Computed values

HSE06@PBE gives ordered Ge0.25Si0.75 (P3m1, trigonal) (biaxial ε∥ = -1%, (0001) plane) a theoretical smallest direct gap of 1.488 eV.